Simulation summary

When the gas-phase reaction W(NMe2)6 + H2O → W(NMe2)5(OH) + HNMe2 is calculated with transition-state theory on ωB97M-V//PBE0-D3(BJ) (remark: not checked against measurements; the barrier from the reactants' complex may be much higher), the log10 of the pseudo-first-order rate constant in s⁻¹ at 100 Pa of co-reactant and 200 °C is -19.9, the log10 of the pseudo-first-order rate constant in s⁻¹ at 100 Pa of co-reactant and 300 °C is -16.1 and the log10 of the pseudo-first-order rate constant in s⁻¹ at 100 Pa of co-reactant and 400 °C is -13.4.
When the gas-phase dissociative ionization e⁻ + Rh(dmae) → Rh + dmae⁺ (rearranged) + 2 e⁻ (dmae: 2-dimethylaminoethoxo) is calculated with B2GP-PLYP-D3(BJ)//ωB97X-D3(BJ) (remark: not checked against measurements; a ground state's spin is unsure; an atom's spin-orbit lowering may be too small), the 0 K thermochemical threshold energy is 8.07 eV.